Relaxed structures from a DFT study of N on O's site near the interface of amorphous Al2O3 on amorphous In3GaZn2O8

They can include metastable forms and reference structures, such as a clean host or a free molecule. Learned potentials proposed many of the starting structures, and made any amorphous part.

A periodic cell (Al52Ga10In30NO157Zn20, charge +5), relaxed in r2SCAN:
270
Lattice="11 0 0 0 11 0 0 0 26.1985" pbc="T T T"
O 7.543 9.493 0.272
O 0.246 10.053 0.292
In 8.233 3.461 0.471
In 2.594 3.801 0.649
Zn 3.504 0.383 0.697
O 5.593 7.219 0.668
Zn 6.841 0.215 0.788
Ga 5.785 5.332 1.035
O 9.288 5.081 1.104
In 3.501 7.488 1.066
O 1.339 7.729 1.149
In 9.377 9.093 1.113
O 6.013 3.168 1.169
O 3.909 5.259 1.418
In 0.109 6.042 1.361
Zn 0.055 2.521 1.671
O 3.274 9.716 1.71
O 9.208 2.214 1.833
O 3.323 2.042 1.911
Zn 1.348 9.663 1.952
O 1.111 4.032 2.28
O 9.494 7.458 2.422
O 5.883 0.102 2.501
O 0.873 0.846 2.606
O 8.916 10.463 2.729
In 5.372 2.129 2.826
O 6.584 5.636 2.79
Zn 8.527 5.684 2.761
O 4.028 7.319 3.153
Zn 4.195 5.228 3.384
Ga 2.381 1.546 3.462
In 4.409 9.546 3.465
Ga 10.403 0.126 3.57
O 0.29 9.435 3.627
Zn 8.993 2.654 3.677
O 0.632 6.524 3.682
O 7.228 1.934 3.983
O 9.588 4.457 4.131
Ga 10.252 7.748 4.115
O 4.749 3.563 4.234
In 7.378 10.715 4.245
O 3.6 0.406 4.305
In 0.753 4.468 4.327
Zn 2.406 7.177 4.252
O 6.189 9.001 4.347
In 6.457 6.945 4.501
O 10.145 1.43 4.844
O 1.83 2.6 4.91
O 2.688 5.348 4.851
O 8.579 7.097 5.021
O 3.087 8.764 5.228
Zn 1.323 9.492 5.258
In 6.534 2.744 5.736
O 6.93 4.831 5.731
O 8.853 10.168 5.802
O 10.924 8.099 5.903
Zn 4.441 0.433 6.027
In 3.377 3.841 5.983
O 6.454 0.512 6.142
In 8.986 4.993 6.072
O 5.324 6.925 6.268
Zn 1.332 1.585 6.546
O 4.645 2.325 6.608
O 0.188 4.701 6.606
O 1.032 10.682 6.71
In 9.477 0.877 6.808
O 8.431 2.839 6.902
In 8.872 8.361 6.872
Zn 0.445 6.582 6.988
In 4.048 8.28 7.074
Zn 5.946 5.435 7.275
O 9.368 6.38 7.629
O 2.241 2.989 7.673
O 4.352 10.358 7.693
O 1.914 7.697 7.768
O 4.256 4.739 8.045
Ga 0.915 9.319 7.957
O 10.986 1.679 8.149
O 7.162 8.77 8.066
In 6.543 10.806 8.148
In 0.41 3.722 8.524
In 4.145 2.602 8.593
O 10.219 8.958 8.565
O 8.483 0.592 8.772
In 7.883 2.788 8.937
O 6.866 4.771 8.959
O 5.989 1.773 9.113
Zn 8.561 5.708 9.229
O 4.351 7.987 9.236
O 1.713 9.897 9.529
Zn 0.997 0.722 9.563
O 9.603 4.034 9.681
Zn 2.398 7.434 9.66
In 3.796 10.171 9.804
O 2.899 1.307 9.966
In 4.897 5.336 9.953
In 6.581 8.207 9.963
Ga 10.155 8.143 10.226
O 5.947 10.211 10.271
O 8.535 7.219 10.431
O 0.617 7.073 10.529
O 1.294 4.016 10.559
O 4.392 3.429 10.692
In 9.089 0.305 10.815
Ga 2.635 2.842 10.933
Zn 5.95 2.069 11.076
O 8.011 2.12 11.063
O 3.227 6.261 11.069
O 10.995 1.34 11.181
O 6.073 6.511 11.191
O 9.799 9.48 11.435
In 9.54 3.397 11.72
In 1.395 5.719 11.91
O 3.653 9.543 11.854
Zn 7.967 6.549 12.241
In 4.53 7.505 12.27
Zn 5.565 10.376 12.403
O 5.47 1.207 12.654
O 6.205 8.645 12.722
O 8.36 4.724 12.807
N 2.733 2.887 12.914
Ga 0.159 1.098 13.052
O 9.513 0.276 13.216
O 2.743 4.143 13.257
O 10.845 2.938 13.378
Ga 9.794 9.278 13.386
In 2.331 9.383 13.425
O 8.657 7.779 13.543
O 3.173 2.07 13.665
O 0.34 5.679 13.704
O 0.468 8.448 13.688
O 3.265 7.454 13.824
O 5.859 3.702 14.022
O 1.274 0.14 14.152
Ga 6.119 1.797 14.261
Al 7.623 4.183 14.383
O 7.881 2.366 14.536
Zn 4.208 4.234 14.646
Al 10.8 4.232 14.593
In 7.106 8.653 14.639
O 6.505 10.678 14.736
Al 0.511 7.091 14.834
O 9.283 9.744 15.211
In 9.014 0.823 15.341
O 9.276 4.458 15.439
O 7.165 5.672 15.391
O 2.962 9.435 15.457
Al 3.533 7.67 15.703
O 4.029 5.789 15.804
O 1.86 6.831 15.9
O 5.558 7.726 15.881
Al 1.714 10.58 15.937
O 5.32 1.588 16.003
O 0.861 4.239 16.002
O 10.201 7.167 16.013
Al 8.694 6.222 16.247
O 3.108 3.464 16.263
Al 6.121 0.063 16.418
Al 5.688 5.903 16.42
O 10.396 2.169 16.474
Al 2.387 5.188 16.461
O 2.034 1.083 16.718
Al 1.259 2.615 16.685
O 8.065 8.041 16.733
Al 9.768 8.835 16.681
O 0.381 9.725 16.787
O 7.796 0.276 16.986
Al 4.546 2.799 17.044
Al 9.417 3.546 17.206
O 5.619 4.199 17.226
O 5.441 9.775 17.373
Al 6.454 8.223 17.52
O 8.711 5.19 17.72
O 3.684 7.747 17.723
O 7.841 2.86 17.806
O 6.415 6.403 18.023
Al 7.077 4.461 18.207
O 2.281 5.304 18.227
O 2.635 10.277 18.211
Al 4.048 9.345 18.354
Al 7.771 1.233 18.453
O 4.101 1.998 18.51
O 1.377 2.667 18.534
Al 0.901 9.665 18.514
Al 2.491 1.063 18.691
O 10.167 3.519 18.94
Al 2.58 6.934 18.854
O 10.025 9.13 18.897
O 1.219 8.019 19.048
O 6.309 0.609 19.178
Al 1.071 4.392 19.221
O 6.746 8.558 19.248
O 0.764 0.285 19.341
O 9.261 0.919 19.329
Al 10.788 1.882 19.414
O 10.977 5.763 19.391
Al 7.118 6.841 19.745
Al 9.327 5.075 19.818
Al 10.591 7.466 19.813
O 7.386 4.759 19.922
O 8.853 6.865 19.945
Al 4.947 1.557 20.055
O 4.461 9.343 20.126
Al 9.394 10.318 20.119
Al 6.285 9.998 20.322
O 3.345 6.743 20.433
O 3.174 0.9 20.461
O 1.833 4.274 20.864
O 5.844 6.411 20.91
O 5.83 2.84 20.997
O 7.92 10.24 21.008
O 0.427 1.956 21.08
Al 0.974 0.208 21.283
Al 4.748 7.782 21.267
O 5.449 0.372 21.399
Al 6.052 4.651 21.379
O 2.016 9.749 21.395
O 9.758 4.656 21.512
O 0.06 7.476 21.526
O 10.424 10.357 21.515
Al 3.702 10.457 21.488
Al 2.892 5.515 21.626
O 6.114 8.821 21.932
Al 1.299 3.065 22.082
O 4.291 4.603 22.234
Al 6.464 1.676 22.338
Al 1.612 8.164 22.325
Al 10.995 5.788 22.43
O 3.554 8.223 22.551
Al 7.518 9.608 22.628
O 8.131 2.315 22.681
O 1.765 6.305 22.718
O 7.122 4.867 22.85
Al 8.784 4.146 22.942
O 2.686 2.45 23.044
O 0.967 0.432 23.141
O 0.5 4.03 23.273
Al 10.483 10.102 23.284
O 3.863 10.885 23.294
O 8.98 8.986 23.415
O 6.937 0.099 23.519
Al 4.084 3.413 23.544
O 5.531 2.392 23.708
O 9.713 5.927 23.67
Al 2.507 0.841 23.814
O 0.705 8.852 23.818
O 4.952 6.428 24.161
Al 4.088 7.903 24.194
Al 8.563 1.593 24.264
Al 6.525 5.786 24.261
Al 5.326 10.805 24.315
Al 9.215 7.447 24.357
O 9.862 0.381 24.51
O 9.285 3.389 24.609
O 7.519 7.178 24.802
O 5.324 9.105 24.805
Al 0.029 3.837 24.95
O 3.991 3.393 25.332
O 2.759 8.055 25.328
Al 0.385 0.607 25.532
O 2.18 0.553 25.486
Al 5.655 2.566 25.604
O 6.616 4.655 25.632
Al 0.965 8.406 25.584
O 7.442 1.763 25.66
O 5.125 0.751 25.829
O 10.231 7.744 25.781
Al 6.515 8.247 25.805
O 0.364 2.341 25.916
O 1.009 4.94 25.93

A periodic cell (Al52Ga10In30NO157Zn20, charge +4, net moment 1 μB), relaxed in r2SCAN:
270
Lattice="11 0 0 0 11 0 0 0 26.1985" pbc="T T T"
O 0.319 10.057 0.208
O 7.534 9.462 0.283
In 8.243 3.461 0.488
In 2.586 3.755 0.671
O 5.547 7.161 0.653
Zn 6.893 0.216 0.823
Zn 3.572 0.369 0.781
O 9.274 5.118 1.042
Ga 5.759 5.275 1.054
In 3.47 7.463 1.076
O 1.321 7.717 1.138
In 9.401 9.105 1.108
O 6.017 3.165 1.194
O 3.888 5.219 1.44
In 0.134 5.993 1.402
Zn 0.08 2.41 1.617
O 3.287 9.682 1.724
O 9.22 2.227 1.827
Zn 1.351 9.725 1.926
O 3.335 2.039 1.952
O 1.077 3.974 2.271
O 9.507 7.454 2.394
O 5.873 0.111 2.493
O 0.884 0.797 2.608
Zn 8.542 5.686 2.737
O 8.917 10.492 2.677
O 6.602 5.615 2.757
In 5.375 2.127 2.851
O 4.001 7.292 3.144
Zn 4.179 5.22 3.411
Ga 2.373 1.525 3.486
In 4.39 9.502 3.507
Ga 10.388 0.097 3.599
O 0.637 6.487 3.64
O 0.287 9.416 3.602
Zn 8.995 2.674 3.668
O 7.239 1.943 3.978
O 9.594 4.476 4.112
Ga 10.267 7.724 4.09
In 7.358 10.716 4.22
O 3.583 0.373 4.318
O 4.77 3.561 4.264
In 0.752 4.433 4.343
Zn 2.395 7.151 4.269
O 6.226 8.964 4.252
In 6.493 6.917 4.48
O 10.177 1.474 4.798
O 2.679 5.318 4.837
O 1.843 2.595 4.91
O 8.601 7.112 4.985
O 3.079 8.738 5.231
Zn 1.313 9.465 5.258
In 6.49 2.762 5.717
O 6.954 4.859 5.682
O 8.919 10.214 5.695
O 10.949 8.076 5.865
In 3.385 3.855 6.029
Zn 4.378 0.452 6.068
O 6.392 0.475 6.068
In 9.008 5.011 6.071
O 5.255 6.894 6.152
Zn 1.343 1.593 6.558
O 0.2 4.724 6.622
O 4.637 2.317 6.66
O 1.035 10.693 6.671
In 9.498 0.932 6.753
O 8.41 2.867 6.829
In 8.92 8.422 6.823
Zn 0.441 6.614 7.049
In 4.043 8.241 7.086
Zn 5.936 5.471 7.215
O 9.388 6.45 7.588
O 2.241 2.981 7.653
O 4.305 10.319 7.731
O 1.903 7.785 7.828
O 7.185 8.807 7.946
O 4.24 4.739 7.965
Ga 0.938 9.436 8.014
O 10.994 1.696 8.11
In 6.49 10.823 8.088
O 8.42 0.627 8.609
In 0.476 3.718 8.589
O 10.235 9.022 8.578
In 4.084 2.675 8.687
In 7.811 2.862 8.843
O 6.867 4.856 8.872
O 5.951 1.778 9.07
O 4.546 7.671 9.087
Zn 8.572 5.776 9.181
O 9.599 4.121 9.585
O 1.739 10.03 9.56
Zn 1.068 0.913 9.664
Zn 2.341 7.545 9.721
In 4.835 5.489 9.85
In 6.575 8.159 9.82
In 3.798 10.423 9.873
O 2.96 1.449 10.095
O 5.98 10.164 10.189
Ga 10.155 8.193 10.252
O 8.531 7.275 10.395
O 1.424 3.896 10.55
In 8.987 0.331 10.589
O 0.588 7.103 10.603
O 4.524 3.546 10.705
O 10.689 1.542 10.943
O 7.983 2.194 10.919
O 3.216 6.388 11.011
Zn 5.985 2.252 11.066
O 6.102 6.514 11.179
O 9.742 9.595 11.409
Ga 2.877 2.956 11.462
In 9.462 3.502 11.598
O 3.762 9.494 11.774
In 1.476 5.596 11.886
Zn 7.929 6.613 12.222
In 4.562 7.507 12.244
Zn 5.681 10.348 12.306
O 1.709 0.406 12.586
O 5.865 1.161 12.557
Ga 0.127 1.323 12.747
O 8.293 4.751 12.793
O 6.242 8.613 12.755
N 2.766 1.394 12.929
O 2.709 4.168 12.9
O 10.775 3.07 13.243
O 9.783 0.321 13.373
Ga 9.86 9.357 13.354
O 8.737 7.825 13.497
In 2.516 9.564 13.478
O 0.3 5.794 13.64
O 3.552 0.855 13.738
O 3.325 7.556 13.824
O 0.574 8.687 13.826
O 5.82 3.645 14.081
Zn 4.074 4.291 14.148
Ga 6.106 1.737 14.272
Al 7.592 4.137 14.356
Al 10.804 4.323 14.489
O 7.874 2.347 14.585
In 7.143 8.65 14.62
Al 0.575 7.153 14.76
O 6.49 10.637 14.769
O 9.227 9.754 15.173
In 9.12 0.866 15.362
O 9.302 4.46 15.429
O 7.172 5.619 15.394
O 2.921 9.364 15.543
O 1.499 0.929 15.72
O 4.02 5.641 15.693
Al 3.534 7.586 15.664
O 0.856 4.147 15.885
O 1.875 6.747 15.856
O 10.216 7.139 15.924
O 5.534 7.644 15.9
O 5.361 1.546 16.064
Al 8.725 6.156 16.203
O 3.023 3.278 16.309
Al 6.184 0.038 16.443
Al 2.385 5.048 16.366
Al 5.662 5.799 16.363
Al 1.804 10.396 16.358
Al 1.255 2.461 16.477
Al 9.739 8.767 16.502
O 10.333 2.144 16.594
O 8.076 7.996 16.736
O 7.859 0.262 17.006
Al 4.534 2.763 17.03
O 0.285 9.622 16.987
Al 9.439 3.554 17.201
O 5.605 4.154 17.259
O 5.447 9.75 17.372
Al 6.426 8.159 17.499
O 8.752 5.186 17.737
O 3.6 7.789 17.703
O 7.886 2.87 17.876
O 6.411 6.347 18.013
O 2.632 10.529 18.009
Al 7.077 4.459 18.205
O 2.217 5.27 18.154
Al 3.991 9.4 18.284
O 1.391 2.433 18.401
Al 7.823 1.223 18.46
O 4.111 1.983 18.561
Al 0.679 9.629 18.727
Al 2.526 6.909 18.8
Al 2.529 1.123 18.986
O 10.299 3.538 18.957
O 6.355 0.589 19.186
Al 1.027 4.387 19.175
O 1.241 8.047 19.163
O 6.7 8.517 19.244
O 10.025 9.144 19.284
O 9.286 0.93 19.416
Al 10.839 1.842 19.412
O 0.81 0.221 19.518
O 10.996 5.801 19.479
Al 7.1 6.809 19.735
Al 9.331 5.075 19.837
O 7.392 4.746 19.927
Al 10.542 7.475 19.948
O 8.827 6.839 19.991
Al 5.024 1.547 20.075
O 4.372 9.383 20.072
Al 6.26 9.974 20.295
Al 9.366 10.395 20.326
O 3.348 6.705 20.361
O 3.238 0.927 20.592
O 1.862 4.218 20.791
O 5.83 6.393 20.902
O 5.875 2.818 21.022
O 0.463 1.958 21.119
O 7.857 10.21 21.079
Al 4.695 7.753 21.199
O 5.469 0.344 21.408
Al 6.063 4.636 21.368
Al 0.909 0.24 21.541
O 9.75 4.635 21.531
O 1.982 9.816 21.544
Al 2.895 5.487 21.556
O 10.992 7.502 21.649
Al 3.718 10.439 21.564
O 10.344 10.469 21.756
O 6.016 8.805 21.894
Al 1.346 3.087 22.09
O 4.301 4.6 22.186
Al 6.464 1.643 22.38
Al 1.586 8.169 22.377
Al 10.984 5.764 22.465
O 3.532 8.205 22.525
O 8.134 2.272 22.704
O 1.769 6.281 22.651
Al 7.396 9.556 22.663
O 7.118 4.85 22.849
O 2.748 2.504 23.038
Al 8.77 4.111 22.952
O 0.531 4.045 23.271
O 3.898 10.891 23.346
O 1.015 0.572 23.379
O 8.835 8.861 23.448
Al 10.281 9.939 23.427
O 6.896 0.059 23.551
Al 4.126 3.477 23.559
O 5.546 2.419 23.722
O 9.702 5.865 23.712
O 0.663 8.859 23.849
Al 2.638 0.949 23.906
O 4.908 6.359 24.129
Al 4.079 7.856 24.177
Al 8.588 1.586 24.297
Al 6.484 5.731 24.27
Al 9.153 7.347 24.422
Al 5.332 10.764 24.393
O 9.8 0.299 24.541
O 9.301 3.36 24.599
O 5.336 9.043 24.794
Al 0.041 3.823 24.948
O 7.474 7.086 24.871
Al 0.491 0.587 25.336
O 3.992 3.387 25.343
O 2.746 8.028 25.301
O 2.301 0.632 25.565
Al 5.678 2.584 25.618
O 6.567 4.572 25.608
Al 0.958 8.405 25.611
O 7.46 1.759 25.677
O 10.204 7.763 25.77
O 5.162 0.75 25.861
O 0.368 2.3 25.851
O 1.015 4.918 25.936
Al 6.503 8.205 25.852

A periodic cell (Al52Ga10In30NO157Zn20, charge +5), relaxed in r2SCAN:
270
Lattice="11 0 0 0 11 0 0 0 26.1985" pbc="T T T"
O 0.311 10.052 0.208
O 7.533 9.461 0.282
In 8.247 3.462 0.474
O 5.551 7.162 0.647
In 2.589 3.773 0.659
Zn 6.886 0.213 0.814
Zn 3.565 0.378 0.774
O 9.268 5.123 1.038
Ga 5.763 5.278 1.043
In 3.48 7.471 1.076
O 1.33 7.72 1.141
In 9.402 9.109 1.097
O 6.021 3.176 1.189
O 3.892 5.228 1.44
In 0.125 6.009 1.377
Zn 0.087 2.43 1.601
O 3.288 9.691 1.724
O 9.229 2.236 1.82
O 3.338 2.053 1.947
Zn 1.353 9.722 1.92
O 1.079 3.996 2.261
O 9.511 7.463 2.395
O 5.872 0.119 2.494
O 0.89 0.817 2.593
Zn 8.536 5.703 2.723
O 8.919 10.497 2.671
In 5.378 2.136 2.837
O 6.597 5.626 2.758
O 4.021 7.308 3.151
Zn 4.196 5.229 3.405
Ga 2.373 1.541 3.476
In 4.395 9.524 3.499
Ga 10.394 0.121 3.569
O 0.292 9.438 3.603
Zn 9.003 2.7 3.652
O 0.646 6.516 3.656
O 7.251 1.957 3.966
O 9.602 4.497 4.109
Ga 10.273 7.75 4.088
In 7.365 10.733 4.205
O 3.567 0.384 4.322
O 4.777 3.563 4.264
In 0.762 4.461 4.321
Zn 2.409 7.169 4.263
O 6.225 8.99 4.261
In 6.491 6.946 4.466
O 10.188 1.492 4.78
O 2.696 5.333 4.835
O 1.844 2.617 4.907
O 8.606 7.141 4.994
O 3.08 8.756 5.24
Zn 1.319 9.499 5.256
In 6.496 2.793 5.689
O 6.955 4.89 5.658
O 8.908 10.237 5.702
O 10.949 8.117 5.875
In 3.381 3.855 6.018
Zn 4.386 0.479 6.054
O 6.393 0.497 6.061
In 9.007 5.059 6.051
O 5.3 6.958 6.181
Zn 1.335 1.611 6.536
O 0.221 4.761 6.615
In 9.488 0.97 6.718
O 4.656 2.341 6.662
O 1.038 10.717 6.681
O 8.405 2.902 6.822
In 8.931 8.451 6.824
Zn 0.459 6.65 7.025
In 4.049 8.281 7.084
Zn 5.937 5.484 7.185
O 9.405 6.476 7.591
O 2.254 2.961 7.679
O 4.311 10.361 7.749
O 1.906 7.82 7.847
O 4.238 4.767 7.947
O 7.212 8.847 7.982
Ga 0.949 9.472 8.032
O 10.975 1.747 8.093
In 6.486 10.845 8.074
In 0.462 3.773 8.543
O 8.417 0.66 8.579
O 10.246 9.073 8.615
In 4.114 2.697 8.674
In 7.811 2.875 8.837
O 6.872 4.873 8.853
O 5.953 1.782 9.091
O 4.531 7.731 9.114
Zn 8.573 5.795 9.168
Zn 1.105 1.002 9.591
O 9.579 4.122 9.586
O 1.758 10.14 9.55
Zn 2.388 7.498 9.702
In 4.882 5.532 9.807
In 6.603 8.197 9.839
In 3.809 10.423 9.892
O 2.957 1.533 10.225
O 5.965 10.189 10.225
Ga 10.175 8.216 10.27
O 8.564 7.28 10.403
In 9.046 0.321 10.51
O 1.404 4.042 10.486
O 4.578 3.608 10.671
O 0.647 7.198 10.666
O 10.742 1.528 10.937
O 7.996 2.153 10.932
O 3.247 6.362 11.023
Zn 5.993 2.231 11.075
O 6.135 6.541 11.161
Ga 2.871 3.148 11.31
O 9.727 9.61 11.432
In 9.436 3.514 11.593
O 3.726 9.508 11.82
In 1.474 5.666 11.932
Zn 7.946 6.606 12.217
In 4.59 7.503 12.234
Zn 5.722 10.36 12.335
O 5.692 1.188 12.589
Ga 0.103 1.338 12.73
O 1.749 0.42 12.842
O 8.282 4.75 12.794
O 6.242 8.622 12.764
O 2.686 4.119 12.88
N 2.761 1.317 13.132
O 10.772 3.076 13.221
O 9.855 0.294 13.433
Ga 9.826 9.34 13.373
O 8.719 7.807 13.509
In 2.44 9.354 13.451
O 0.28 5.772 13.665
O 3.326 7.429 13.807
O 0.522 8.613 13.832
O 3.55 0.874 13.876
O 5.823 3.648 14.087
Zn 4.072 4.295 14.131
Ga 6.128 1.748 14.284
Al 7.597 4.136 14.363
O 7.893 2.332 14.549
Al 10.79 4.294 14.503
In 7.132 8.627 14.645
Al 0.53 7.107 14.814
O 6.489 10.636 14.753
O 9.201 9.726 15.189
In 9.119 0.847 15.382
O 9.289 4.44 15.434
O 7.166 5.61 15.397
O 2.9 9.315 15.498
O 1.547 0.918 15.729
O 4.013 5.609 15.698
Al 3.534 7.54 15.676
O 0.854 4.121 15.886
O 1.867 6.718 15.862
O 5.516 7.618 15.891
O 10.193 7.123 15.975
O 5.355 1.532 16.054
Al 8.702 6.141 16.231
O 3.023 3.255 16.3
Al 1.813 10.366 16.348
Al 6.175 0.021 16.439
Al 2.382 5.018 16.377
Al 5.657 5.77 16.37
Al 1.256 2.44 16.495
Al 9.715 8.762 16.542
O 10.337 2.126 16.586
O 8.048 7.982 16.74
O 7.848 0.244 17.005
Al 4.528 2.742 17.036
O 0.284 9.613 16.968
Al 9.437 3.53 17.217
O 5.604 4.128 17.259
O 5.431 9.728 17.353
Al 6.401 8.135 17.505
O 8.739 5.159 17.746
O 3.597 7.767 17.698
O 7.881 2.842 17.873
O 6.399 6.325 18.011
O 2.632 10.495 17.997
Al 7.07 4.428 18.216
O 2.219 5.246 18.158
Al 3.991 9.376 18.295
O 1.39 2.413 18.4
Al 7.813 1.198 18.468
O 4.104 1.953 18.556
Al 0.683 9.612 18.712
Al 2.525 6.887 18.805
Al 2.523 1.094 18.985
O 10.295 3.513 18.955
O 1.236 8.028 19.147
O 6.342 0.562 19.18
Al 1.022 4.369 19.18
O 6.684 8.497 19.241
O 10.015 9.124 19.244
O 9.284 0.905 19.408
Al 10.835 1.819 19.416
O 0.811 0.202 19.505
O 10.987 5.782 19.462
Al 7.093 6.792 19.738
Al 9.323 5.062 19.84
O 7.388 4.727 19.93
Al 10.54 7.456 19.935
O 8.821 6.827 19.981
Al 5.014 1.523 20.078
O 4.369 9.361 20.075
Al 6.255 9.953 20.303
Al 9.363 10.365 20.315
O 3.343 6.691 20.364
O 3.235 0.9 20.589
O 1.856 4.205 20.791
O 5.823 6.373 20.9
O 5.867 2.799 21.014
O 0.464 1.938 21.114
O 7.857 10.188 21.073
Al 4.695 7.734 21.207
O 5.468 0.323 21.409
Al 6.055 4.617 21.371
Al 0.908 0.22 21.535
O 9.748 4.624 21.528
O 1.975 9.796 21.533
Al 2.891 5.472 21.56
O 10.993 7.485 21.634
Al 3.713 10.41 21.571
O 10.345 10.444 21.74
O 6.021 8.786 21.894
Al 1.341 3.07 22.088
O 4.295 4.583 22.186
Al 6.463 1.629 22.376
Al 1.581 8.155 22.373
Al 10.984 5.752 22.463
O 3.531 8.209 22.522
O 8.132 2.264 22.697
O 1.768 6.273 22.652
Al 7.399 9.543 22.665
O 7.116 4.839 22.844
Al 8.765 4.099 22.947
O 2.74 2.484 23.036
O 0.53 4.035 23.263
O 3.894 10.879 23.347
O 1.006 0.547 23.372
Al 10.288 9.937 23.421
O 6.9 0.052 23.548
O 8.842 8.856 23.45
Al 4.12 3.457 23.555
O 5.542 2.403 23.717
O 9.705 5.856 23.71
O 0.66 8.843 23.844
Al 2.628 0.929 23.902
O 4.913 6.367 24.113
Al 4.081 7.861 24.174
Al 8.581 1.575 24.292
Al 6.485 5.731 24.26
Al 9.161 7.339 24.421
Al 5.332 10.766 24.391
O 9.797 0.293 24.538
O 9.297 3.353 24.593
O 5.341 9.045 24.791
Al 0.037 3.821 24.938
O 7.479 7.082 24.866
Al 0.481 0.584 25.338
O 3.993 3.387 25.338
O 2.751 8.03 25.302
O 2.291 0.622 25.562
Al 5.679 2.586 25.612
O 6.566 4.572 25.598
Al 0.963 8.4 25.606
O 7.456 1.757 25.675
O 0.368 2.3 25.842
O 10.212 7.746 25.776
Al 6.508 8.204 25.843
O 5.159 0.751 25.861
O 1.011 4.92 25.924
